DFT results

gas-phase dissociation BMe(NMe3) → BMe + NMe3
functional: ωB97M-V//ωB97X-D3(BJ)
remark: not checked against measurements
dissociation energy at 0 K: 0.50 eV

the gas-phase dissociation EtCOOH → C2H5 + HOCO, parent molecule: propionic acid
functional: CCSD(T)//ωB97X-D3(BJ)
remark: not checked against measurements
dissociation energy at 0 K: 4.02 eV

the gas-phase dissociation i-C3F7I → i-C3F7 + I, parent molecule: heptafluoro-2-iodopropane
functional: B2GP-PLYP-D3(BJ)//ωB97X-D3(BJ)
remark: not checked against measurements
dissociation energy at 0 K: 2.07 eV

gas-phase dissociation InMe(NEt2) → In(NEt2) + CH3
functional: B2GP-PLYP-D3(BJ)//ωB97X-D3(BJ)
remark: not checked against measurements
dissociation energy at 0 K: 0.64 eV

gas-phase dissociation RuMe4 → RuMe3 + CH3
functional: r2SCAN-D4//ωB97X-D3(BJ)
remark: not checked against measurements
dissociation energy at 0 K: 2.61 eV

gas-phase dissociation RhCp(C2Me2) → RhCp + MeC≡CMe, C2Me2: 2-butyne
functional: ωB97M-V//ωB97X-D3(BJ)
remark: not checked against measurements
dissociation energy at 0 K: 2.29 eV

gas-phase dissociation SnCl(NMe2) → Sn(NMe2) + Cl
functional: B2GP-PLYP-D3(BJ)//ωB97X-D3(BJ)
remark: not checked against measurements
dissociation energy at 0 K: 4.11 eV

the gas-phase dissociation B(CO) → B + CO
functional: B2GP-PLYP-D3(BJ)//ωB97X-D3(BJ)
remark: not checked against measurements
dissociation energy at 0 K: 1.00 eV

gas-phase bond fission of AsH2Br yielding AsHBr + H
functional: PBE0-D3(BJ)//ωB97X-D3(BJ)
remark: not checked against measurements
dissociation energy at 0 K: 2.83 eV

the gas-phase dissociation RuF2Cl → RuF2 + Cl
functional: r2SCAN-D4//ωB97X-D3(BJ)
remark: not checked against measurements
dissociation energy at 0 K: 2.76 eV

gas-phase bond fission of PH2(NH2) yielding PH(NH2) + H
functional: CCSD(T)//ωB97X-D3(BJ)
remark: not checked against measurements; a structure keeps a stray imaginary mode
dissociation energy at 0 K: 3.18 eV

gas-phase bond fission of TiF(OH)3 yielding Ti(OH)3 + F
functional: PBE0-D3(BJ)//ωB97X-D3(BJ)
remark: not checked against measurements
dissociation energy at 0 K: 5.68 eV

gas-phase dissociation Al(NMe3) → Al + NMe3
functional: PBE0-D3(BJ)//ωB97X-D3(BJ)
remark: not checked against measurements
dissociation energy at 0 K: 0.71 eV

gas-phase bond fission of CFClBr yielding CFBr + Cl
functional: B2GP-PLYP-D3(BJ)//ωB97X-D3(BJ)
remark: not checked against measurements
dissociation energy at 0 K: 2.61 eV

the gas-phase dissociation LaCp3 → LaCp2 + Cp
functional: r2SCAN-D4//ωB97X-D3(BJ)
remark: not checked against measurements
dissociation energy at 0 K: 3.97 eV

the gas-phase dissociation CClBrI2 → CClI2 + Br
functional: B2GP-PLYP-D3(BJ)//ωB97X-D3(BJ)
remark: not checked against measurements
dissociation energy at 0 K: 2.20 eV